Simulation summary

At the r2SCAN+D3 level, a-Ge–As–Te–Se (26 at.% Ge, 22 at.% As, 33.8 at.% Te and 18.2 at.% Se) (remark: a learned potential made the glass) shows a formation energy of 0.016 eV/atom.

According to DFT-r2SCAN, amorphous silicon aluminum oxynitride (Si0.73Al0.27O1.356N0.339) (remark: a learned potential made the glass) has a formation energy of -2.515 eV/atom.

According to DFT-r2SCAN, amorphous silicon lanthanum tantalum oxynitride (Si0.88La0.06Ta0.06O1.405N0.396) (remark: a learned potential made the glass) has a formation energy of -2.462 eV/atom.

According to r2SCAN+D3, a-Ge–Se–S (15 at.% Ge, 63.8 at.% Se and 21.2 at.% S) (remark: a learned potential made the glass) has a formation energy of -0.052 eV/atom.

According to r2SCAN+D3, amorphous Ga11Sb11Se56.9Te21.1 (remark: a learned potential made the glass) has a formation energy of -0.165 eV/atom.

According to DFT-r2SCAN, amorphous magnesium silicon titanium oxynitride (Mg0.55Si0.37Ti0.08O0.786N0.442) (remark: a learned potential made the glass) has a formation energy of -2.227 eV/atom.

At the DFT-r2SCAN level, a-Si0.7Y0.25Sr0.05Ox (remark: a learned potential made the glass) shows a formation energy of -3.156 eV/atom.

According to DFT-r2SCAN, amorphous La60Si40 oxide (remark: a learned potential made the glass) has a formation energy of -3.429 eV/atom.